Calculated properties

Sb on Ga's site in free-standing monolayer GaSe was studied in HSE (remark: not checked against measurements), where its formation energy when neutral (from solid Sb and solid Ga) equals 2.54 eV. Mo substituting for S in free-standing monolayer 2H-WS2 was studied in rev-vdW-DF2 (remark: a lower bound, as the guest's own compounds aren't counted; not checked against measurements), where its formation energy when neutral (W-rich, with Mo from bcc Mo) equals 4.38 eV and its formation energy when neutral (S-rich, with Mo from bcc Mo) equals 5.62 eV. Within r²SCAN+rVV10, Au/arsenene (adatom on a free-standing β-phase monolayer) (remark: not checked against measurements) is found to have a formation energy when neutral (from fcc Au) of 2.07 eV. Within rev-vdW-DF2, an adatom of Mo on the Se face on free-standing monolayer MoSSe (Janus 2H) (remark: the same atoms are lower as another defect; not checked against measurements) is found to have a formation energy when neutral (from bcc Mo) of 5.72 eV. Within r²SCAN+rVV10, Re-for-B substitution in a suspended h-BN monolayer (remark: depends on the cell's size; not checked against measurements) is found to have a formation energy when neutral (from hcp Re and α-B) of 8.90 eV. interstitial vanadium inside the layer in free-standing monolayer 2H-WSe2 was studied in rev-vdW-DF2 (remark: the same atoms are lower as another defect; not checked against measurements), where its formation energy when neutral (from bcc V) equals 3.40 eV. Fe substituting for Mo in free-standing monolayer 2H-MoS2 was studied in HSE (remark: a hybrid suits the metal reservoir poorly; a lower bound, as the guest's own compounds aren't counted; not checked against measurements), where its formation energy when neutral (Mo-rich, with Fe from bcc Fe) equals 4.01 eV and its formation energy when neutral (S-rich, with Fe from bcc Fe) equals 1.09 eV. Within rev-vdW-DF2, Ni replacing one Pd atom in isolated 1L pentagonal PdSe2 (remark: not checked against measurements) is found to have a formation energy when neutral (from fcc Ni and fcc Pd) of 0.24 eV. Within r²SCAN+rVV10, Ge on Sn's site in free-standing monolayer 1T-SnSe2 (remark: a lower bound, as the guest's own compounds aren't counted; not checked against measurements) is found to have a formation energy when neutral (Sn-rich, with Ge from diamond-structure Ge) of 0.96 eV and a formation energy when neutral (Se-rich, with Ge from diamond-structure Ge) of -0.15 eV. Within HSE, Cd on In's site in free-standing monolayer InSe (remark: a lower bound, as the guest's own compounds aren't counted; not checked against measurements) is found to have a formation energy when neutral (In-rich, with Cd from hcp Cd) of 1.01 eV and a formation energy when neutral (Se-rich, with Cd from hcp Cd) of -0.28 eV. Sb_Ge point defect in unsupported puckered 2D GeSe was studied in HSE (remark: not checked against measurements), where its formation energy when neutral (from solid Sb and diamond-structure Ge) equals 0.98 eV. Within r²SCAN+rVV10, a vacancy of P beside a vacancy of P in the same plane in free-standing monolayer phosphorene (remark: depends on the cell's size; not checked against measurements) is found to have a formation energy when neutral (from black P) of 1.45 eV and a formation energy when neutral (with P from the monolayer itself) of 1.63 eV.